DFT results

1. surface reaction RuH(PF3)3_ads → Ru(PF3)3_ads + H_ads on RuAl(110), Al/Ru termination: harmonic transition-state theory on RPBE//rev-vdW-DF2 (remark: the saddle has no imaginary mode on a rigid slab) log₁₀ of the forward rate constant kf (s⁻¹) at 200 °C 12.5, log₁₀ of the forward rate constant kf (s⁻¹) at 300 °C 12.6, log₁₀ of the forward rate constant kf (s⁻¹) at 400 °C 12.6, log10 of the reverse rate constant in s⁻¹ at 300 °C, per site at unit coverages 11.5
2. the reaction CF3C(O)O* → CF3CO* + O* on Rh(100): harmonic transition-state theory on r2SCAN+rVV10//rev-vdW-DF2 (remark: the same calculation in rev-vdW-DF2 missed its lab check on barriers) log₁₀ of the forward rate constant kf (s⁻¹) at 200 °C 5.3, log₁₀ of the forward rate constant kf (s⁻¹) at 300 °C 6.5, log₁₀ of the forward rate constant kf (s⁻¹) at 400 °C 7.3, log10 of the reverse rate constant in s⁻¹ at 300 °C, per site at unit coverages 2.2